crystal & case & theory & remark & (+1/0) charge transition level above the VBM of monolayer WS$_2$ [eV] \\
\hline
V_O+NH defect near the interface of a-HfO$_2$ on single-layer WS$_2$ & 1.1 Å from interface 1 on the amorphous HfO$_2$ side & r²SCAN+rVV10 & one site in one model; a metastable level in HSE06; the glass itself may hold the carrier; the same calculation in HSE06 missed its lab check & 0.21 \\